Simulation summary

Crystal, Space group, Method, ΔH_f [eV per atom]
Hf3ZrCN2, R3m, MACE-MPA-0 (machine-learned potential), -1.30